{"compound": "Al₂Ga₃P₃Sb₂", "space_group": "Imm2, no. 44", "method": "PBEsol", "mh* (harmonic average over directions) [m0]": 0.257, "GH [GPa]": 40.33, "Young's modulus E in the Hill approximation [GPa]": 101.4, "Poisson's ratio (Voigt–Reuss–Hill average)": 0.257, "Vickers hardness (empirical model) [GPa]": 6.090}
{"compound": "potassium metagallate", "space_group": "Pna2₁, no. 33", "method": "r2SCAN", "remark": "doubtful", "mh* (harmonic average over directions) [m0]": 3.700}